gaseous RuBr(CO)2, name: bromodicarbonylruthenium by ωB97M-V//ωB97X-D3(BJ) (remark: not checked against measurements) -> ionization energy without geometry relaxation 9.29 eV, adiabatic ionization energy (AIE) 8.58 eV, vertical EA 2.38 eV, E(neutral) − E(anion) at the anion's equilibrium geometry 2.81 eV
ScAl3 [Pm-3m, cubic], lanthanum diffusing by the vacancy mechanism, replacing aluminum, paired with a vacancy on the Al sublattice, rich limits from elemental solids or vacancy formation energy falling to zero, secondary compounds ignored by r2SCAN (remark: this method missed its lab check; diffusion in real samples may be far faster) -> diffusion activation energy at the equilibrium vacancy concentration under Al-rich conditions 2.27 eV, diffusion activation energy at the equilibrium vacancy concentration under Sc-rich conditions 1.62 eV
CH3 on Ru(10-11) by rev-vdW-DF2 (remark: this method missed its lab check on binding energies) -> adsorption Gibbs free energy ΔG_ads(T, p) at T = 200 °C and p = 10 Pa, harmonic approximation -1.45 eV, adsorption Gibbs free energy ΔG_ads(T, p) at T = 300 °C and p = 10 Pa, harmonic approximation -1.20 eV, adsorption Gibbs free energy ΔG_ads(T, p) at T = 400 °C and p = 10 Pa, harmonic approximation -0.96 eV
tetragonal (P42/nmc) ZrO2 with La on 12.5% of the cation sites and compensating vacancies on 3.12% of the O sites, clamped to the polar phase's (111) plane at +2% biaxial strain, in its own lowest orientation, one quasi-random Zr28La4O62 cell by r²SCAN+rVV10 (remark: the tetragonal cell is distorted, and is tetragonal only on average) -> average Born effective charge of La 4.22 e, average Born effective charge of Zr 5.32 e, average Born effective charge of O -2.67 e